Computed values

- PbSnSr₂O₆ (Cm): r²SCAN+rVV10 energy of mixing from SrSnO3 and SrPbO3 in the C2/m structure 2.773 meV/atom